First-principles data

tetragonal RbMg2TlBi2 in #99
functional: r2SCAN+rVV10 shifted to the HSE06 gap
ordinary refractive index at 589 nm: 4.37
real part of the refractive index for E ∥ c at 589 nm: 5.61

Sc6C2AsS3 in C2/m
functional: DFT-r2SCAN
hyperbolic bandwidth: 0.00 eV
average interband ε₂ between 800 and 2500 nm: 1.0

hexagonal Y6Ir5Al7 in #193
functional: DFT-r2SCAN
worst-axis ρ0λ: 48.0 ×10⁻¹⁶ Ω m²

Ti3TaZn2 in Pmmm
functional: DFT-r2SCAN
shear modulus of elasticity: 52.9 GPa
elastic modulus (E): 139 GPa
Poisson's ratio σ: 0.31
density ρ: 7.80 g/cc
bulk modulus: 124 GPa
universal anisotropy: 3.0

TlZn2NpBr8 in R-3
functional: r2SCAN+rVV10
local magnetic moment on Np: 3.76 μ_B

tetragonal In6SnBi in #123
functional: DFT-r2SCAN
principal component of the electric field gradient at the tin site: 4.15 ×10²¹ V/m²
asymmetry parameter of the electric field gradient at Sn: 0.00
principal component of the electric field gradient at the bismuth site: 10.8 ×10²¹ V/m²
asymmetry parameter of the electric field gradient at Bi: 0.00
magnitude of the Bi quadrupole coupling constant: 110 MHz
Bi NQR frequency ν_NQR (highest line): 18.3 MHz

CaAu5Zn2 in Immm
functional: DFT-r2SCAN
5d-projected electron count per Au site in the occupied bands: 9.8
band center ε_5d − EF of occupied Au states: -4.55 eV
3d-projected electron count per Zn site in the occupied bands: 10
band center ε_3d − EF of occupied Zn states: -7.60 eV

monoclinic BaSb2S4 in #14
functional: r2SCAN+rVV10
single-crystal elastic constant C44: 19.7 GPa
single-crystal elastic constant C55: 16.9 GPa
single-crystal elastic constant C66: 21.2 GPa
single-crystal elastic constant C15: -1.8 GPa
single-crystal elastic constant C25: -1.0 GPa
single-crystal elastic constant C35: -4.0 GPa

rhombohedral ordered Zr0.5Ti0.5C in #166
functional: DFT-r2SCAN
single-crystal elastic constant C11: 472 GPa
single-crystal elastic constant C12: 123 GPa
single-crystal elastic constant C13: 128 GPa
single-crystal elastic constant C33: 470 GPa
single-crystal elastic constant C44: 178 GPa
single-crystal elastic constant C14: 3.0 GPa

orthorhombic Fe2O(BO3) in #26
functional: DFT-HSE06
theoretical band gap Eg: 0.76 eV

orthorhombic ZnNiVO4 in #20
functional: r2SCAN+U
mean Bader atomic volume of zinc: 10.5 Å3
mean Bader atomic volume of nickel: 8.7 Å3
mean Bader atomic volume of vanadium: 6.7 Å3
mean Bader atomic volume of oxygen: 11.7 Å3

MgSc2HfN4 in P2/m
functional: r2SCAN + SOC
valence-band spin splitting: 0.00 meV
coefficient α of the SOC-induced valence-band spin splitting: 0.00 eV Å
conduction-band spin splitting: 0.00 meV
conduction-band spin-splitting coefficient α: 0.00 eV Å

monoclinic Bi2MgTiO6 in #14
functional: DFT-HSE06
theoretical band gap Eg: 3.39 eV

tetragonal La2Cu3AgGa4 in #115
functional: DFT-r2SCAN
atomic volume: 19.0 Å³/atom

C6H4KN3O3S in P212121
functional: r2SCAN+rVV10
mean atoms-in-molecules (AIM) charge on K: 0.90 e
mean atoms-in-molecules (AIM) charge on C: 0.01 e
mean atoms-in-molecules (AIM) charge on O: -1.42 e
mean atoms-in-molecules (AIM) charge on N: -0.16 e
mean atoms-in-molecules (AIM) charge on H: 0.09 e
mean atoms-in-molecules (AIM) charge on S: 3.42 e

orthorhombic Cu5Al2 in #66
functional: DFT-r2SCAN
L* value: 89
CIELAB a*: -2
color parameter b*: 23
CIE 1976 a,b chroma: 23